Calculated properties

SiO2 (amorphous, F coverage 4.1 nm⁻²), etch step (*O)3SiF + CHF3(g) → (*O)2SiF2 + *OCHF2 (CHF3 breaking the Si-O back bond), reacting Si: initial d(Si-F) = 1.56 Å, d(Si-O) = 1.61, 1.62, 1.64 Å, 1.64 Å bond broken, 1.45 nm² supercell by RPBE//r2SCAN+rVV10 (remark: not checked against measurements; one patch of a glass that a learned potential made; one site of one small amorphous model; the surface is metastable, as it has a lower form) => pre-reaction adsorption energy (negative = favorable) 0.15 eV, product energy relative to the separated reactants -0.90 eV, reaction energy from separated reactants to product at the most favorable site found -0.91 eV
monoclinic HfO2 [P21/c], Nb on Hf's site next to interstitial H, charge +1, spin 1/2, about C1 symmetry, nucleus: Nb with 7 O at 2.05 to 2.20 Å and 1 H at 2.33 Å, part of the defect and with the most spin by DFT-HSE06 (remark: transition-metal guests' couplings missed their lab check; much of the isotropic part may be the PAW potential's error; the PAW potential put a test molecule's isotropic part far off; the orbital term is left out, and may be large) => ⁹³Nb Fermi contact hyperfine coupling a_iso -265 MHz